precursor complex in the gas-phase ligand metathesis of NbH3F2 with AlH3 giving NbH4F and AlH2F, singlet state; ωB97X-D3(BJ); Nb-F distance (bond that the reaction breaks) 1.86 Å; Nb-F Mayer bond order (bond that the reaction breaks) 0.96; Al-H distance (bond that the reaction breaks) 1.70 Å; Al-H Mayer bond order (bond that the reaction breaks) 0.45; Nb-H distance (bond that the reaction forms) 1.90 Å; Nb-H Mayer bond order (bond that the reaction forms) 0.49